Calculated properties

formula & case & method & remark & result \\
\hline
CH₃CH₂OH(ads) → CH₃CH₂O(ads) + H(ads) on Me-amd-precovered (2.5 nm⁻²) Rh(111) & 1.57 nm² cell, Me-amd: N,N'-dimethylacetamidinate & r2SCAN+rVV10//rev-vdW-DF2 & the same calculation in rev-vdW-DF2 missed its lab check on clean surfaces' barriers; the slab's lower magnetic state isn't used; it binds differently on the clean surface; the clean surface's cell may differ in width & coverage-induced shift of the transition-state energy from its clean-surface value, both relative to the gas phase -0.15 eV \\
sapphire (aluminum oxide) & Al-site Rh, charge +2, spin 1, about C1 symmetry, nucleus: O with 3 Al at 1.91 to 2.08 Å and 1 Rh at 1.94 Å, 1.94 Å from the atom with the most spin & DD-PBE0 on HSE06 geometries & - & ¹⁷O isotropic hyperfine coupling constant -2.65 MHz; A_dip(¹⁷O) (A∥ = A_iso + 2A_dip) -4.12 MHz; ¹⁷O quadrupole coupling constant -4.69 MHz; local spin population from Voronoi analysis 0.069 electrons \\
β-Si₃N₄(0001) with NH₂ and NH coverages of 6.0 and 6.0 nm⁻² & etch step (*N)2(*NH)Si(OH) + H2O(g) + H2O(g) → (*N)(*NH)Si(OH)2 + *NH + H2O(g) (H2O breaking the Si-N back bond (to *N), with a second H2O as the proton's relay), computational cell spanning 1.50 nm² in the surface plane & transition-state theory on RPBE//r2SCAN+rVV10 & r2SCAN+rVV10 missed its lab check on barriers; a lower path may exist & log10 of the forward rate constant (s⁻¹) at 25 °C, starting from the adsorbed reactant -29.4; log10 of the forward rate constant (s⁻¹) at 250 °C, starting from the adsorbed reactant -11.8; log10 of the forward rate constant (s⁻¹) at 600 °C, starting from the adsorbed reactant -2.5 \\
gaseous RhH(EtCp)(OH)(CO) & - & ωB97X-D3(BJ) & - & electric dipole moment 3.21 D \\
m-hafnia & Hf-site Sc neighboring O-site S, charge 0, spin 1/2, on the O site with 3 Hf at a mean 2.08 Å, about C1 symmetry, nucleus: O with 3 Hf at 2.07 to 2.13 Å, 2.62 Å from the atom with the most spin & DD-PBE0 on HSE06 geometries & this charge is never the stable one & ¹⁷O isotropic hyperfine coupling constant -5.01 MHz; A_dip(¹⁷O) (A∥ = A_iso + 2A_dip) -3.93 MHz; ¹⁷O quadrupole coupling constant -1.34 MHz; local spin population from Voronoi analysis 0.023 electrons \\
O vacancy with one H inside, in amorphous InNbO (cation ratio In:Nb = 5:1) & - & hybrid DFT (HSE06) & a learned potential made the glass; not checked against measurements; the RPA puts such levels lower in energy; single trapped electrons weren't searched, and may be lower in hybrids; some of its traps are shallow in r2SCAN, and may ionise in a larger cell & standard deviation among sites of the thermodynamic charge transition level (+1/-1) 0.28 eV; σ of ε(+1/-1) over sites, after any downhill hop at each charge 0.24 eV \\
rutile germania & O-site N neighboring Ge-site Al, charge +1, spin 1/2, about C1 symmetry, nucleus: Ge with 6 O at 1.82 to 2.03 Å, 2.78 Å from the atom with the most spin & hybrid DFT (HSE06) & this charge is never the stable one; the isotropic part lacks core polarization & germanium-73 hyperfine tensor eigenvalue closest to zero -6.38 MHz; ⁷³Ge hyperfine principal value A_2 (ordered by magnitude) -6.53 MHz; ⁷³Ge principal hyperfine coupling constant (largest in magnitude) -9.07 MHz \\
Pd monomer at an A step (square microfacet) on Os(0001) & - & transition-state theory on PBEsol with r2SCAN+rVV10's prefactor & the same calculation in r2SCAN+rVV10 missed its lab check on barriers & periphery-diffusion hopping rate per path along the foot of the step at 25 °C 0.83 s⁻¹; periphery-diffusion hopping rate per path along the foot of the step at 100 °C 310 s⁻¹; periphery-diffusion hopping rate per path along the foot of the step at 250 °C 270000 s⁻¹; periphery-diffusion hopping rate per path along the foot of the step at 400 °C 1.1e+07 s⁻¹ \\